Simulation summary

Task: estimate the transition-state theory on HSE06-D3(BJ)//r²SCAN+rVV10 result for the reaction [C5H7O2]* + Hf(OtBu)4 → OtBu* + [C5H7O2]Hf(OtBu)3* (Hf(OtBu)4 = tetrakis(tert-butoxo)hafnium) at a full inhibitor layer of acetylacetone (enol) (bound by Hacac + OH* → C5H7O2* + H2O; 3.3 per nm²) on a-HfO2 with a surface OH coverage of 6.7 per nm² (1.19 nm² cell, gas at 10 Pa) (remark: not checked against measurements; a higher saddle may lie on the way; a product has no bond to the surface, and might desorb; an unconfirmed saddle; crowded by its periodic images; one patch of a glass that a learned potential made; with estimated vibrations).
Answer: log10 of the net rate per site in s⁻¹, ignoring competing reactions (150 °C) -39.5, log10 of the net rate per site in s⁻¹, ignoring competing reactions (250 °C) -33.5 and log10 of the net rate per site in s⁻¹, ignoring competing reactions (350 °C) -29.5

Q: What does r²SCAN ΔSCF give for an O atom (neighbours Ga at 1.83 Å (which has 4 O), Ga at 1.89 Å (4 O), Ga at 1.92 Å (4 O); 2.22 Å from the defect) at an O vacancy (charge +2; the missing O was bonded to 3 Ga; nearest metals Ga at 2.0 Å, Ga at 2.1 Å, Ga at 2.2 Å, Ga at 2.9 Å and Ga at 3.5 Å) in amorphous In-Ga-Zn-O (In:Ga:Zn = 1:4:1) (remark: not checked against measurements; a learned potential made the glass; includes a lasting rearrangement of the glass; without the cell's charged background, about 0.2 eV higher per unit of positive charge)?
A: The core-level O 1s binding-energy shift (relative to its element's mean in the defect-free film) is 0.88 eV.

Q: What does r²SCAN + transition-state theory with a kT/h prefactor give for a Si dangling bond (backed by three Si, a centre of the Pb family) near the interface of Si4O5N2 on Si(001) (0.9 Å into the Si from interface 1, total charge 0, reaction: Si• + HF → Si-F + H) (remark: one path at one site in one model; a route with other bond changes is lower; the released atom ends up bonded, not free; not checked against measurements)?
A: The log10 of the zero-point-corrected forward rate per second (at 125 °C) is 6.5, the log10 of the zero-point-corrected forward rate per second (at 400 °C) is 9.4, the log10 of the zero-point-corrected reverse rate per second (at 125 °C) is -2.6 and the log10 of the zero-point-corrected reverse rate per second (at 400 °C) is 4.0.

Task: estimate the HSE06 on r²SCAN+rVV10 geometries result for Y-doped polar orthorhombic ZrO2 (Pca2₁) with Y on 6.25% of cation sites and charge-compensating vacancies on 1.56% of O sites (clamped to the polar phase's (111) plane at -3% biaxial strain, in its own lowest orientation, one quasi-random Zr30Y2O63 cell) (remark: not checked against measurements).
Answer: energy relative to the polar Pca21 film -1.2 meV per formula unit

Q: What does HSE06 on r²SCAN geometries give for a Ga atom (neighbours O at 1.82, 1.84, 1.86 and 2.20 Å; nearest metal Ga at 2.89 Å; 2.19 Å from the defect) at an O vacancy (charge +1; the missing O was bonded to 3 Ga; nearest metals Ga at 1.9 Å, Ga at 2.2 Å, Ga at 2.2 Å, Ga at 3.3 Å and In at 3.3 Å) in amorphous indium gallium oxide with an atomic In:Ga ratio of 1:1 (remark: a learned potential made the glass; it may ionize in a larger cell; this form is never the stable one in HSE06)?
A: The net s spin on the atom (in its PAW sphere) is 0.010 electrons, the net p spin on the atom (in its PAW sphere) is 0.012 electrons and the net d spin on the atom (in its PAW sphere) is 0.004 electrons.

Q: What does PBEsol on rescaled r²SCAN geometries give for the Ti-N pair (Ti on Cu's site and interstitial N) in Cu in Fm-3m (108-site supercell) (remark: not checked against measurements; only an order of magnitude, with no vibrational entropy)?
A: The log10 of the equilibrium pairing constant (the pairs' concentration over the product of the lone atoms', all per host atom, in dilute solution at 100 °C) is 19.8 and the log10 of the equilibrium pairing constant (the pairs' concentration over the product of the lone atoms', all per host atom, in dilute solution at 400 °C) is 11.3.

Task: estimate the r²SCAN result for Al replacing Zr (AlZr) in baddeleyite (zirconium(IV) oxide) (charge -1) (remark: such values missed their lab check).
Answer: initial-state O 1s binding-energy shift from the perfect crystal (one atom 3.7 Å from the defect's centre) -0.12 eV

Task: estimate the scalar-relativistic r²SCAN result for a neutral Na atom interacting with a neutral Kr atom in vacuum (lowest electronic state found, positive if the Kr end is positive).
Answer: dipole moment (0.5 Å apart) 3.21 D, dipole moment (0.6 Å apart) 2.24 D, dipole moment (0.7 Å apart) 1.99 D, dipole moment (0.8 Å apart) 2.53 D, dipole moment (0.9 Å apart) 2.52 D and dipole moment (1 Å apart) 2.40 D

Task: estimate the r²SCAN result for NiAl in Pm-3m (under a constant hydrostatic pressure of 4 GPa, in tension along [111], other stresses relaxed, stress and strain counted from the hydrostatic state).
Answer: distance between the Ni-Al neighbours that the load stretches most (at 12.5% tensile strain) 2.767 Å

Task: estimate the DD-RSH-CAM result for K replacing In (KIn) in monoclinic ordered In0.125Al0.875N in Cm (an ordered alloy).
Answer: transition level above valence band (-1/-2) 3.00 eV and transition level below conduction band (-1/-2) 2.23 eV

Q: What does PBE0-D3(BJ)//ωB97X-D3(BJ) give for the gas-phase dissociative electron attachment e⁻ + FeCpH → FeCp⁻ + H (remark: not checked against measurements)?
A: The thermochemical threshold energy at 0 K is 2.37 eV.

Task: estimate the r²SCAN+rVV10 result for BCl3 adsorbed on TiN(111), with a full layer of O in the places of the next N (coverage 1.08 per nm², intact) (remark: an idealized termination).
Answer: shortest nonbonded distance from adsorbate Cl to surface Ti 3.90 Å and largest change in B-Cl bond length on adsorption 0.002 Å